* B- and P-doped silica glass with B:P:Si = 3:2:14 (simulated as Si28B6P4O75), reaction Si-O + CH3OH → Si-OCH3 + H-O of one molecule with one Si-O bond, r(Si–O) = 1.66 Å, θ(Si–O–P) = 123°, one bond selected for low ETS, attacked Si CN = 4 (O), leaving O CN = 1 (P) + 1 (Si): r²SCAN+rVV10 (remark: the glass is a bond-switching model; other bonds change too; rough, as the saddle's unstable mode wasn't resolved; includes a lasting rearrangement of the glass; a higher saddle may lie on the way) ZPE correction to the barrier measured from the separated reactants (free gas and empty glass) 0.05 eV
* amorphous SiO2 (4.1 F nm⁻²), etch step (*O)2SiF2 + CF3(g) → (*O)SiF2• + *OCF3 (CF3• breaking the Si-O back bond, from the O side; once the site has reacted with 1 HF), initial bond lengths at one Si site: Si–F 1.56 and 1.57 Å, Si–O 1.60 and 1.60 Å, cell area 1.45 nm²: r²SCAN+rVV10 (remark: a structure isn't fully relaxed; one patch of a glass that a learned potential made; one site of one small amorphous model; the surface is metastable, as it has a lower form) ZPE(TS) − ZPE(separated reactants) -0.04 eV, zero-point correction to the adsorption energy before reaction 0.02 eV, ZPE correction to the reaction energy (separated reactants → product) 0.04 eV